DFT results

IrSn4 [Ccce], (010) surface, 11.5 Å film by PET-MAD-S 1.6 (machine-learned potential) => surface energy σ 0.65 J m⁻²
Cu3NiTe4 [P-43m], Te-site I (ITe), 1 in 16 by PBEsol => substitutional energy -0.17 eV
Li2Ba2SbBi [P-6m2] by r2SCAN+D3(BJ)+SOC => calculated largest gap near EF 0.588 eV, calculated electronic gap between occupied and empty levels 0.588 eV
ordered W0.5Mo0.5STe [Pm], atomically thin sheet, 2 layers by LDA (remark: doubtful) => electron affinity 5.24 eV
MgLa2Ga2, (100)-oriented film, about 8 Å thick (on the ordered crystal's own axes), with Sn for the outermost Ga by r2SCAN => electron work function 2.94 eV
Ga2NAs [Cm], neutral Ga vacancy (VGa) (next to 2 N), 32-atom cell by SG4 => electronic density of states near the Fermi level (within about 0.4 eV) 0.148 states/eV per atom
SrMnZrN3 [P21/m], (001) surface, 14.6 Å film by PBEsol => average distance from each atom to its closest neighbor 2.044 Å, extent of the slab's atomic coordinates along the surface normal 12.33 Å, min. internuclear distance 1.773 Å
ordered In0.6Ga0.4P0.6Sb0.4 [Cm], (010) slab, 8.4 Å film by HISS (remark: doubtful: it includes the strain energy of another functional's geometry) => surface energy σ 0.59 J m⁻²
ZrMo4, (100)-oriented film, about 7 Å thick ({210} on the underlying cubic axes), with Cr for the outermost Mo by HSE12s+SOC (remark: doubtful) => electronic density of states near the Fermi level (within about 0.2 eV) 0.756 states/eV per atom
Sc3RhNi2 [P4/mmm], (110) slab, 8.9 Å film by HSE06 (remark: doubtful: it includes the strain energy of another functional's geometry) => surface energy σ 1.47 J m⁻²
ruthenium trioxide [P6_322], (11-20) slab, 4.7 Å film by HSE12 (remark: doubtful) => calculated minimum direct band gap 0.832 eV
Mn2Ga3 [P4/m], Ga-site Sn (SnGa) (next to 8 Ga and 4 Mn), 1 in 18 by HSE06 (remark: doubtful: it includes the strain energy of another functional's geometry) => substitutional energy 0.34 eV
RuAgF6 [R-3], neutral Ru vacancy (VRu), 32-atom cell by PBEsol => total spin moment ms of the cell 8 μ_B, maximum site-projected spin moment 1.915 μ_B
SrBiBS4 [P-1] by r2SCAN => lattice constant a 6.200 Å, b 7.598 Å, c-axis lattice parameter 7.867 Å
ordered PbSe0.75Te0.25 [P4/mmm], (110) slab, 9.3 Å film by HSE06 => electron affinity 3.61 eV
Cs2CdGeTe4 [I-42m], (100) slab, 13.5 Å film by r2SCAN+D3(BJ) => electron affinity 3.96 eV